Computed values

| formula | space group | system | functional | computed band gap [eV] |
|---|---|---|---|---|
| Mg3PtAu2 | P4/mmm | (101) slab, 9.1 Å slab | HSE06 | 0.00 |
| Sc4Ni3PtSe14 | R-3m | - | PBEsol | 0.00 |
| Be3CdS4 | P-43m | - | SCAN0 | 5.13 |
| TiIrZnGa | F-43m | - | r2SCAN | 0.42 |